α-Al2O3, aluminum-site arsenic (As_Al), neutral point defects, number density 1·10²⁰ cm⁻³ | PBEsol (partly with r2SCAN force constants) + T-matrix and Boltzmann transport (remark: the same calculation in r2SCAN missed its lab check) | κ_lat perpendicular to c at 300 K: 28.0 W/(m K) | phonon thermal conductivity parallel to the c-axis at T = 300 K: 27.8 W/(m K)
β-Si3N4, magnesium interstitial (Mg_i), N_defect = 1e20 cm^-3, charge state +2, free-carrier scattering omitted | r2SCAN + T-matrix and Boltzmann transport (remark: this method missed its lab check on dopants that give free carriers; the defect's scattering is probably a little low; this method makes the pure crystal's conductivity far too high; rough, as an atom is too loosely held to be harmonic) | κ_lat perpendicular to c at 300 K: 104 W/(m K) | phonon thermal conductivity parallel to the c-axis at T = 300 K: 229 W/(m K)